Calculated properties

LC-ωPBE-D3(BJ)/SMD//B3LYP-D4 with no outer waters run on reaction [WO₂(C₂HO₄)(C₂O₄)(H₂O)]⁻ + C₂H₂O₄ ⇌ [WO(C₂HO₄)(C₂O₄)₂(H₂O)]⁻ + H₂O in aqueous solution, ligand, in any protonation state: oxalate (remark: not checked against measurements, and ωB97M-V/SMD's mean absolute error on binding constants is 9.3 log units) finished: decadic logarithm of K_eq at 25 °C = -3.7
HSE06 ΔSCF on r2SCAN+rVV10 geometries run on α-cristobalite SiO2(101) with 4.9 single silanols per nm², C atom (in C9H17N2O3Zr; bonded to H, 2 C and Zr; C-C 1.38 to 1.42 Å, C-Zr 2.53 Å) of the adsorbed product of the step O-Zr(C5H5)(NMe2)2* + O3 → O-Zr(NMe2)2(C5H5O3)* (earlier: ZrCp(NMe2)3 binds at O-H and loses NMe2 as HNMe2), coverage 0.61 per nm² (remark: its lab check passed, but had no case like this; the product may have lower forms; less sure, as electrons probably drifted into a level that the hole pulls down) finished: binding energy E_b of the carbon 1s level with respect to the vacuum level of the surface without adsorbates (calibrated to one measured line) = 291.26 eV
r2SCAN ΔSCF on r2SCAN+rVV10 geometries run on bare monoclinic HfO2(-111), surface Hf atom (bonded to 6 O, and to Cl of the adsorbate; 1.4 Å below the adsorbate-free surface's top heavy atom; Hf-O 2.07 to 2.13 Å, Hf-adsorbate Cl 2.93 Å; one of 2 alike) beside the adsorbed product of the step SiCl3* → SiCl2* + Cl* (earlier: Si2Cl6 dissociates at its bond to SiCl3; SiCl3 = trichlorosilyl), coverage 0.76 per nm² (remark: its lab check passed, but had no case like this; the product may have lower forms; less sure for a transition metal in a compound) finished: E_B(Hf 4f7/2) − E_B(substrate Hf 4f7/2) = 0.09 eV, Hf 4f7/2 initial-state shift vs. the substrate line = 0.05 eV, final-state contribution to the Hf 4f7/2 core-level shift relative to the substrate peak = 0.04 eV
r2SCAN+rVV10//rev-vdW-DF2 run on Al(CH₃)₂Cl₂* → Al(CH₃)Cl₂* + CH₃* on Al-terminated NiAl(100) (remark: this method puts whole depositions too far uphill) finished: ΔE_r (each adsorbed species calculated separately) = -1.01 eV
HSE06 hybrid DFT run on 4H-carborundum, carbon-on-silicon antisite defect next to oxygen incorporated on the carbon sublattice, 4H polytype, charge +1, spin 1/2, on the hexagonal site of C and the quasi-cubic site of Si, about Cs symmetry, nucleus: C with 3 C at 1.56 to 1.57 Å, part of the defect and with the most spin finished: carbon-13 contact hyperfine coupling = 107 MHz, ¹³C anisotropic hyperfine parameter b (A∥ = a + 2b) = 61.5 MHz, integrated spin magnetization in the atom's Voronoi volume = 0.583 electrons, N_s↑ − N_s↓ in the atom's PAW sphere = 0.027 electrons, N_p↑ − N_p↓ in the atom's PAW sphere = 0.334 electrons
r2SCAN on r2SCAN+rVV10 geometries run on free-standing (010) slab of polar orthorhombic (Pca21) ZrO₂ with 6 cation layers, polar axis c, 2×1 cell, bare, doped with 2 La for Zr and 1 O vacancy per 54 Å² cell, dopants in the outermost cation layer (remark: not checked against measurements; includes a lasting rearrangement of the host) finished: La doping energy ΔE with uptake of La₂O₃ (hexagonal) and release of ZrO₂ (monoclinic) = -0.567 eV per La, vacuum-level offset of the doped film minus that of the undoped film (dopant-side face relative to the opposite face) = -2.06 eV
r2SCAN+rVV10 run on HNMe2 adsorbed on bare rutile GeO2(110), coverage 0.93 per nm², intact (remark: depends on the slab's thickness) finished: adsorption energy, negative when adsorption is favourable = -2.38 eV
RPBE//rev-vdW-DF2 run on reaction AlCpI* → AlI* + (Cp)* on Al/Cu-terminated θ-CuAl2(101) (remark: this method puts whole depositions too far uphill) finished: ΔE_r (each adsorbed species calculated separately) = -0.15 eV
r2SCAN-D4/SMD//B3LYP-D4 run on the aqueous cleavage of the Si-N bond of SiH(OH)2-NHSiH3 (a cluster model of silicon nitride) by OH⁻ with N(CH3)4⁺, 3 further explicit waters, etchant at 1 mol/L, its parts already together, associative path (remark: this method missed its lab check; the change with temperature is unreliable; ωB97M-V's Si-N barriers are far below those from measured etch rates) finished: log10 of the Eyring rate constant per bond (s⁻¹) at 80 °C and 1 M preassociated etchant = 4.4
ωB97M-V//r2SCAN+rVV10 run on fluorinated (1̄11)-oriented slab of monoclinic ZrO₂ with 18.0 × 10¹⁴ fluorine atoms per cm², reaction Zr(acnac)2* + F* + Hacnac(g) → Zr(acnac)3* + HF(g) (acnac = 4-iminopent-2-en-2-olate) at a top Zr atom (originally bonded to 6 F; already out on the surface, 6.4 Å from its lattice site), in a rebuilt form of the surface, 1.33 nm² cell (remark: not checked against measurements; crowded by its periodic images; includes a rearrangement of the surface; the last uptake includes an O atom's return to its site; the surface has many rebuilt forms, and lower ones may exist; the surface is metastable, as it has a lower form) finished: reaction energy for uptake of the ligand = 0.41 eV
r2SCAN meta-GGA run on Ni2Si (Pnma), off-center O on Ni's site, the 4c Ni site whose nearest neighbor is Si at 2.29 Å (remark: not checked against measurements) finished: E_f − E_f,min for O sites, Ni-rich limit bounded by zero native defect formation energy = 0.58 eV
transition-state theory with Eckart tunneling on PBE0-D3(BJ)//ωB97X-D3(BJ) run on the gas-phase abstraction Ti(CH3)Cl3 + O → Ti(CH2)Cl3 + OH (remark: not checked against measurements; a lower saddle may exist) finished: base-10 logarithm of the limiting high-pressure rate constant k_∞ in cm³ molecule⁻¹ s⁻¹ at 100 °C = -12.4, base-10 logarithm of the limiting high-pressure rate constant k_∞ in cm³ molecule⁻¹ s⁻¹ at 200 °C = -12.3, base-10 logarithm of the limiting high-pressure rate constant k_∞ in cm³ molecule⁻¹ s⁻¹ at 300 °C = -12.1, base-10 logarithm of the limiting high-pressure rate constant k_∞ in cm³ molecule⁻¹ s⁻¹ at 400 °C = -12.0
HSE06 hybrid DFT run on alpha-aluminum(III) oxide, germanium incorporated on the aluminum sublattice next to nitrogen incorporated on the oxygen sublattice, in its lowest form at each charge (remark: not checked against measurements) finished: formation energy relative to the unstrained crystal at -1.5% hydrostatic volume strain, defect charge 0 = 82 meV, formation energy relative to the unstrained crystal at +1.5% hydrostatic volume strain, defect charge 0 = -78 meV, change in defect formation energy at -2% biaxial strain in the (001) plane for charge state 0 = 200 meV, change in defect formation energy at +2% biaxial strain in the (001) plane for charge state 0 = -178 meV, E_form(ε = -1%) − E_form(ε = 0), uniaxial σ ∥ [100], q = 0, lowest-energy orientation = 24 meV, E_form(ε = +1%) − E_form(ε = 0), uniaxial σ ∥ [100], q = 0, lowest-energy orientation = -42 meV
r2SCAN meta-GGA run on ZnSe (F-43m) with 6.25% of the Se atoms replaced by Br (1.4×10²¹ cm⁻³), periodic array of neutral dopants, at the undoped r2SCAN lattice (remark: the same calculation in HSE06 missed its lab check) finished: spin-orbit correction to the optical effective mass m*_opt in a rigid-band model of the pristine host at equal electron density = 0.0 %
LC-ωPBE-D3(BJ)/SMD//B3LYP-D4 run on Zr–N bond-breaking reaction of ZrF₃-NH₂ (a cluster representing an oxidized zirconium nitride surface) with F⁻ in water, 3 further explicit waters, etchant at 1 mol/L, a path on which the metal first binds the new group (remark: this method missed its lab check; includes the metal's uptake of water; the metal may hold too few waters) finished: Gibbs free energy of the reactant complex relative to the separated reactants at 25 °C = -127.5 kJ mol⁻¹, free energy of the Zr–F bond-forming transition state TS1 relative to the isolated reactants at 25 °C = -98.2 kJ mol⁻¹, relative Gibbs energy ΔG of the intermediate (bond uncleaved, incoming non-water group bound to the metal, 25 °C, separated reactants as zero) = -167.2 kJ mol⁻¹, Gibbs energy of the Zr–N cleavage transition state (TS2) at 25 °C measured from the reactants at infinite separation = -113.4 kJ mol⁻¹, product-complex free energy at 25 °C, referenced to the free reactants = -160.1 kJ mol⁻¹
r2SCAN on HSE06 geometries run on wurtzite AlN (P63mc), Mo on Al's site, charge 0, spin 1/2, about Cs symmetry, nucleus: Al with 4 N at 1.87 to 1.91 Å, 3.3 Å from the atom with the most spin, mean of 2 alike (remark: the ground state is unsure; the isotropic part lacks core polarization) finished: ²⁷Al Fermi contact coupling A_iso = 6.38 MHz, axial part b of the aluminum-27 hyperfine interaction (A∥ = A_iso + 2b) = 0.92 MHz